Calculated properties

Within HISS, a (001)-cut slab of ZrSc2N3 (about 10 Å thick ({110} on the underlying cubic axes), with Al for the outermost Sc) is found to have a density of electronic states g(E) within roughly 0.2 eV on either side of the Fermi level of 0.289 states/eV per atom.